Computed values

## AlO6ScY2 in R-3
SevenNet-l3i5 (machine-learned potential) results
bulk elastic modulus: 141 GPa

## Cr2U in Imma
SevenNet-0 (machine-learned potential) results
remark: doubtful: the cell is unstable against strain in DFT
bulk elastic modulus: 183 GPa

## Ba2GeO6Ta in P4/mmm, lattice fixed to that of Ba2TaSnO6
DFT-PBEsol results
bulk elastic modulus: 104 GPa

## CaCu3Si2 in P6/mmm
DFT-PBEsol results
bulk elastic modulus: 104 GPa

## Co2TiZr in P4/mmm, P4/mmm ordered phase, 67% dissimilar pairs
EAM (force field) results
bulk elastic modulus: 134 GPa

## CdGeNSr2 in P21/m
DFT-r2SCAN results
bulk elastic modulus: 48 GPa

## Cd3HgS3Se in P4/mmm
PET-MAD-S 1.6 (machine-learned potential) results
bulk elastic modulus: 74 GPa

## STe3Zn4 in P3m1
GAM results
bulk elastic modulus: 39 GPa

## Al3Pd2Y in P6/mmm, lattice fixed to that of UPd2Al3
DFT-r2SCAN results
bulk elastic modulus: 117 GPa

## La2Y2O4I3Br in I4mm
MACE-MPA-0+D3(BJ) (machine-learned potential) results
bulk elastic modulus: 34 GPa

## Ni4ReY in F-43m
PET-OMat-S (machine-learned potential) results
bulk elastic modulus: 155 GPa

## Bi6LaY5 in C2/m
PET-MAD-S 1.6 (machine-learned potential) results
bulk elastic modulus: 51 GPa

## Hf3Nb3Pt2 in Pmm2
DFT-r2SCAN results
bulk elastic modulus: 185 GPa

## CrHfN4Ti2 in Cmmm
DFT-PBEsol results
bulk elastic modulus: 289 GPa

## Ag8Zr in I4/mmm
SevenNet-l3i5 (machine-learned potential) results
bulk elastic modulus: 91 GPa

## BaBrPSr in R3m
DFT-PBEsol results
bulk elastic modulus: 31 GPa

## Ga2Li2Se3Te in C2
DFT-r2SCAN results
bulk elastic modulus: 37 GPa

## tetragonal IrV
MACE-MPA-0 (machine-learned potential) results
bulk elastic modulus: 262 GPa

## CaCo2Ga2 in I4/mmm, lattice fixed to that of CaCo2Si2
DFT-PBEsol results
bulk elastic modulus: 145 GPa

## AgBaN in C2/c
PET-OMat-S (machine-learned potential) results
bulk elastic modulus: 47 GPa

## EuMg2Ge2 in I4/mmm
PET-OMat-S (machine-learned potential) results
bulk elastic modulus: 48 GPa

## BaCsP in F-43m
DFT (LDA) results
bulk elastic modulus: 25 GPa

## CrHf2Zn in P4/mmm, lattice fixed to that of Ti2CrZn
DFT-r2SCAN results
bulk elastic modulus: 237 GPa

## F3InK in R-3
SevenNet-l3i5 (machine-learned potential) results
bulk elastic modulus: 30 GPa

## CsHMoO9Sb2 in P21/c
DFT-HSE06 results
remark: doubtful: the cell isn't fully relaxed
bulk elastic modulus: 32 GPa

## Ca2GeMg2Si in Cm
MACE-MPA-0 (machine-learned potential) results
bulk elastic modulus: 51 GPa

## La2MgO2PdSb2 in P-4m2
MACE-MPA-0 (machine-learned potential) results
bulk elastic modulus: 77 GPa

## Ta2NiSi2 in P4/mbm
DFT-r2SCAN results
bulk elastic modulus: 218 GPa

## In4O11Ta2 in P-1
SevenNet-0 (machine-learned potential) results
bulk elastic modulus: 98 GPa

## Al3Ir4Ti in P4/mmm
PET-OMat-S (machine-learned potential) results
bulk elastic modulus: 225 GPa

## MgO4Sr3 in Pm-3m
DFT-PBEsol results
bulk elastic modulus: 102 GPa

## Al2Ga2PSb3 in C2, lattice fixed to that of Ga2Al2AsSb3
MACE-MPA-0 (machine-learned potential) results
bulk elastic modulus: 46 GPa